| Compound | Functional | Work of separation W_sep [J/m2] | Minimum interfacial distance [Å] | Interfacial dipole [eV] |
|---|---|---|---|---|
| cubic BN (110) covered by tetragonal SrO2 (001) | r2SCAN+rVV10 | 0.408 | 2.58 | -0.109 |